[PET-OMat-S (machine-learned potential)] Sn2SiGe2 (R3m), at 8 GPa: lowest optical phonon at the zone centre (negative if imaginary) = 11.30 cm⁻¹
[r²SCAN] cesium palladium sulfide Cs2PdS2 (Immm, orthorhombic): volume = 29 Å³ per atom
[GW (G0W0 from PBE)] NaLiSrSiO4 (I-4, tetragonal): computed band gap = 7.0 eV
[LDA] Sr3ZnN2O (P4/mmm, tetragonal): mean electron mass = 0.30 electron masses
[MACE-MPA-0 (machine-learned potential)] NbVW intermetallic (P4/nmm, tetragonal) (remark: without LO-TO splitting): top optical phonon = 270 cm⁻¹
[r²SCAN] Al2AsSb (Pmn21): density = 4.003 g/cm³, mean distance to the nearest neighbour = 2.510 Å, lattice constant a = 4.192 Å, lattice constant b = 8.403 Å, lattice constant c = 5.904 Å, mean distance from the Al site to its 4 nearest neighbours = 2.569 Å
[PBEsol] MgZnGeSe2S2 (C2, monoclinic): hole mass (harmonic mean over directions) = 0.398 m_e, shear modulus (Hill average) = 21.45 GPa, Young's modulus (Hill average) = 54.39 GPa, highest zone-centre vibration of the computed cell = 359.9 cm⁻¹, energy of mixing from MgZnGeS4 and MgZnGeSe4 in the I-4 structure = 4.779 meV/atom, Poisson's ratio (Hill average) = 0.268
[r²SCAN] InBNP (Pmc2_1, orthorhombic): energy of formation = -0.2 eV per atom
[PET-OMat-S (machine-learned potential)] Cd2Hg2ZnSe5 (R3m), -1.2% biaxial strain in the (10-10) plane: energy relative to the unstrained cell = 1.749 meV/atom, mean in-plane stress, positive in tension = -0.824 GPa
[WC] Ir2RhPt intermetallic (I-4m2, tetragonal): density of states within about 0.2 eV of the Fermi level = 1.077 states/eV per atom, mean Fermi velocity = 4.651 10⁵ m/s
[r²SCAN+rVV10] radium yttrium molybdenum oxide Ra2YMoO6 (Fm-3m, cubic), +1.5% biaxial strain in the (001) plane: density of states within about 0.2 eV of the Fermi level = 0.398 states/eV per atom, energy relative to the unstrained cell = 6.601 meV/atom, mean in-plane stress, positive in tension = 4.482 GPa
[PBEsol] LaRu2Si2B (P4/mmm), on the lattice of LaRu2Al2B: resistivity times mean free path, ρλ (along c) = 12.56 10⁻¹⁶ Ω m²
[r²SCAN] AgGaSe2O8 (C2/m, monoclinic): lattice constant a = 8.142 Å, lattice constant b = 5.402 Å, lattice constant c = 7.268 Å, density = 4.821 g/cm³, mean distance to the nearest neighbour = 1.732 Å, β of the conventional cell = 92.49 °
[GAM] MgPdCuGe (F-43m): volume = 15 Å³ per atom
[r²SCAN] Mg3MoP4 (Pmn21), +1% uniaxial strain along [100] (remark: without LO-TO splitting): top optical phonon = 426 cm⁻¹
[PBEsol] potassium zinc cadmium arsenide KZn2Cd2As3 (R-3m, rhombohedral): elastic constant C33 = 57.45 GPa, elastic constant C44 = 17.57 GPa, Poisson's ratio (Hill average) = 0.323, longitudinal speed of sound in a polycrystal = 3.388 km/s, transverse speed of sound in a polycrystal = 1.731 km/s, elastic Debye temperature = 200.8 K
[TASK] Lu2C3N6 (R32), +1.5% biaxial strain in the (10-10) plane: computed smallest direct gap = 5.029 eV
[HSE06] V5Os (Cmmm): computed band gap = 0.0 eV
[PET-MAD-S 1.6 (machine-learned potential)] KBrCl2 (R-3m, rhombohedral): shear modulus (Hill average) = 3.59 GPa, Young's modulus (Hill average) = 9.97 GPa, elastic constant C11 = 19.43 GPa, elastic constant C12 = 14.75 GPa, elastic constant C13 = 7.73 GPa, elastic constant C33 = 32.86 GPa
[r²SCAN] SrN3Br (P2_1/m, monoclinic), on the lattice of SrN3Cl (remark: without LO-TO splitting): top optical phonon = 2176 cm⁻¹
[LDA] Al5PBi2Sb2 (R3m, rhombohedral): lowest optical phonon at the zone centre (negative if imaginary) = 30.27 cm⁻¹
[HSE06] calcium platinum selenide Ca2PtSe (P4/mmm, tetragonal): computed band gap = 1.6 eV
[r²SCAN50] Sn2PtS4Se2 (C2/m, monoclinic), +1% biaxial strain in the (100) plane, other dimensions held: computed band gap = 3.1 eV
[HSE06] SnSe2O6 (P2_1/c, monoclinic), +1.2% biaxial strain in the (100) plane (remark: without LO-TO splitting): top optical phonon = 919 cm⁻¹